DFT results

- trigonal InAl5P3Sb3 in P3m1, neutral P-site vacancy (site 1 of 3), 48-atom cell, μi = μi(pure element): hybrid DFT (HSE06) (remark: doubtful: it includes the strain energy of another functional's geometry) formation energy 3.80 eV
- rhombohedral Hf4MoC3N2 in R-3m, neutral Hf-site vacancy (site 1 of 2), 30-atom cell, μi = μi(pure element): r²SCAN+D3(BJ)-ATM+SOC (remark: doubtful: it includes the strain energy of another functional's geometry) formation energy 5.34 eV
- tetragonal InAl3As4 in P-4m2, neutral As-site vacancy (site 5 of 5), 32-atom cell, μi = μi(pure element): hybrid DFT (HSE06) (remark: doubtful: it includes the strain energy of another functional's geometry) formation energy 4.25 eV
- orthorhombic TiSiGe in Fdd2, neutral Ti-site vacancy, 36-atom cell, μi = μi(pure element): DFT (LDA) (remark: doubtful: it includes the strain energy of another functional's geometry) formation energy 3.87 eV
- tetragonal CaMnFeGe2 in I-4m2, neutral H in an interstitial position, 25-atom cell, μi = μi(pure element): SevenNet-l3i5 (machine-learned potential) formation energy -0.08 eV
- monoclinic Pt2GeSi in P21/m, neutral Si-on-Pt antisite (site 2 of 2), 32-atom cell, μi = μi(pure element): DFT (r2SCAN) formation energy 2.85 eV
- hexagonal ZrTaMo2S8 in P-6m2, neutral Mo-on-S antisite (site 2 of 4), 36-atom cell, μi = μi(pure element): r²SCAN+rVV10 formation energy 4.08 eV
- monoclinic La6P3As2Bi in C2/m, neutral P-on-As antisite, 36-atom cell, μi = μi(pure element): DFT (r2SCAN) formation energy 0.10 eV